Calculated properties

At the PBEsol level, the Co-Al compound CoAl3 [Pm-3m, no. 221] (+2.4% uniaxial strain along [111], other dimensions held) shows a mean density of states in a window of roughly ±0.2 eV centred on E_F of 0.391 states/eV per atom, a ⟨v_F⟩ of 5.368 10⁵ m/s, an elastic strain energy of 4.834 meV/atom and a σ_uniaxial (tensile > 0) of 4.701 GPa.